* Y8BTe4S3 (R-3m, #166), neutral V_Te (site 1 of 2), 32-atom supercell: r2SCAN avg. 1NN radial relaxation around the defect (+ outward, − inward) -0.002 angstrom, maximum change in position of a host atom 0.043 angstrom
* NbRu6Al5 (Immm): PBEsol θD^el 507.7 K